Simulation summary

When 63.9SiO2–21.1Y2O3–15Al2O3 glass (mol%) is calculated with r2SCAN+rVV10 (remark: a learned potential made the glass), the 300 K min. thermal conductivity (Cahill-Pohl) is 1.1 W/mK, the high-temperature amorphous limit of thermal conductivity (Cahill–Pohl) is 1.3 W/mK, the longitudinal sound velocity is 5.92 km s⁻¹ and the vT is 3.21 km s⁻¹.
We ran r2SCAN+rVV10 on B57N38H5 glass (mass density 3.420 g cm⁻³) (remark: a learned potential made the glass; the glass is under strong stress) and found that its 300 K min. thermal conductivity (Cahill-Pohl) is 1.9 W/mK, its high-temperature amorphous limit of thermal conductivity (Cahill–Pohl) is 6.0 W/mK, its longitudinal sound velocity is 15.5 km s⁻¹ and its vT is 9.29 km s⁻¹.